HSE06 on r2SCAN geometries predicts that a Ga atom (bonded to 4 O; 3.26 Å from the defect) at an O vacancy (charge +2; the missing O was bonded to 2 Ga and 1 Zn; nearest metals Ga at 2.2 Å, Zn at 2.3 Å, Ga at 2.6 Å, Zn at 3.0 Å and Ga at 3.3 Å) in low-density non-crystalline InGaZnO₄ (mass density 5.24 g/cm³) (remark: such values missed their lab check; a learned potential made the glass; the structure isn't a minimum in HSE06; includes a lasting rearrangement of the glass) has a quadrupole coupling C_Q of ⁷¹Ga of 12.8 MHz.